Q: What does r2SCAN give for EuSn3 in Pm-3m, #221?
A: The partial DOS of Eu 5d states at EF per eV and Eu atom is 0.21, the partial DOS of Eu 4f states at EF per eV and Eu atom is 0.26, the partial DOS of Sn 5s states at EF per eV and Sn atom is 0.030 and the partial DOS of Sn 5p states at EF per eV and Sn atom is 0.21.

Task: estimate the r2SCAN result for Hf6PtAl2 in P-62m.
Answer: partial DOS of Hf 5d states at EF per eV and Hf atom 0.83, partial DOS of Pt 5d states at EF per eV and Pt atom 0.15 and partial DOS of Al 3p states at EF per eV and Al atom 0.23

Task: estimate the r2SCAN result for SrInAlGe2 in P3m1, #156.
Answer: partial DOS of Sr 4d states at EF per eV and Sr atom 0.037, partial DOS of In 5s states at EF per eV and In atom 0.027, partial DOS of In 5p states at EF per eV and In atom 0.024, partial DOS of Al 3p states at EF per eV and Al atom 0.020, partial DOS of Ge 4s states at EF per eV and Ge atom 0.010 and partial DOS of Ge 4p states at EF per eV and Ge atom 0.081

Q: What does r2SCAN give for Sc8Sn2Te in C2/m, #12?
A: The partial DOS of Sc 3d states at EF per eV and Sc atom is 0.75, the partial DOS of Sn 5s states at EF per eV and Sn atom is 0.010, the partial DOS of Sn 5p states at EF per eV and Sn atom is 0.13, the partial DOS of Te 5s states at EF per eV and Te atom is 0.005 and the partial DOS of Te 5p states at EF per eV and Te atom is 0.074.

Task: estimate the r2SCAN result for CaNi2Sb in R-3m, #166.
Answer: partial DOS of Ca 3d states at EF per eV and Ca atom 0.20, partial DOS of Ni 3d states at EF per eV and Ni atom 0.69, partial DOS of Sb 5s states at EF per eV and Sb atom 0.016 and partial DOS of Sb 5p states at EF per eV and Sb atom 0.45

Task: estimate the r2SCAN result for ScZnAl2 in Cmcm, #63.
Answer: partial DOS of Sc 3d states at EF per eV and Sc atom 0.52, partial DOS of Zn 3d states at EF per eV and Zn atom 0.011 and partial DOS of Al 3p states at EF per eV and Al atom 0.19

Task: estimate the r2SCAN result for Sc4CSe3 in I4/mmm, #139.
Answer: partial DOS of Sc 3d states at EF per eV and Sc atom 0.83, partial DOS of C 2p states at EF per eV and C atom 0.069 and partial DOS of Se 4p states at EF per eV and Se atom 0.044

Q: What does r2SCAN give for Sc3ZrRu4 in R-3m?
A: The partial DOS of Sc 3d states at EF per eV and Sc atom is 0.43, the partial DOS of Zr 4d states at EF per eV and Zr atom is 0.46 and the partial DOS of Ru 4d states at EF per eV and Ru atom is 0.46.

Q: What does r2SCAN give for HfRhPtIn in I-4m2, #119?
A: The partial DOS of Hf 5d states at EF per eV and Hf atom is 0.19, the partial DOS of Rh 4d states at EF per eV and Rh atom is 0.21, the partial DOS of Pt 5d states at EF per eV and Pt atom is 0.11, the partial DOS of In 5s states at EF per eV and In atom is 0.004 and the partial DOS of In 5p states at EF per eV and In atom is 0.14.

Task: estimate the r2SCAN result for CaScGa2 in P4/mmm, #123.
Answer: partial DOS of Ca 3d states at EF per eV and Ca atom 0.33, partial DOS of Sc 3d states at EF per eV and Sc atom 0.73, partial DOS of Ga 4s states at EF per eV and Ga atom 0.043 and partial DOS of Ga 4p states at EF per eV and Ga atom 0.35

Q: What does r2SCAN give for Li3NdSb2 in P-3m1, #164?
A: The partial DOS of Nd 5d states at EF per eV and Nd atom is 0.062, the partial DOS of Sb 5s states at EF per eV and Sb atom is 0.00 and the partial DOS of Sb 5p states at EF per eV and Sb atom is 0.012.

Task: estimate the r2SCAN result for Mg2Ag9Zn in P4/mmm, #123.
Answer: partial DOS of Ag 4d states at EF per eV and Ag atom 0.041 and partial DOS of Zn 3d states at EF per eV and Zn atom 0.004

Q: What does r2SCAN give for MgPd2Pt in Fm-3m, #225?
A: The partial DOS of Pd 4d states at EF per eV and Pd atom is 0.28 and the partial DOS of Pt 5d states at EF per eV and Pt atom is 0.57.

Task: estimate the r2SCAN result for NbNiB3 in Cmcm, #63.
Answer: partial DOS of Nb 4d states at EF per eV and Nb atom 0.61, partial DOS of Ni 3d states at EF per eV and Ni atom 1.04 and partial DOS of B 2p states at EF per eV and B atom 0.16

Q: What does r2SCAN give for Ca2AgSn in P4/mmm, #123?
A: The partial DOS of Ca 3d states at EF per eV and Ca atom is 0.28, the partial DOS of Ag 4d states at EF per eV and Ag atom is 0.031, the partial DOS of Sn 5s states at EF per eV and Sn atom is 0.032 and the partial DOS of Sn 5p states at EF per eV and Sn atom is 0.57.

Q: What does r2SCAN give for ordered Ag2In0.5Ga0.5 in Cmcm, #63?
A: The partial DOS of Ag 4d states at EF per eV and Ag atom is 0.038, the partial DOS of In 5s states at EF per eV and In atom is 0.089, the partial DOS of In 5p states at EF per eV and In atom is 0.37, the partial DOS of Ga 4s states at EF per eV and Ga atom is 0.093 and the partial DOS of Ga 4p states at EF per eV and Ga atom is 0.26.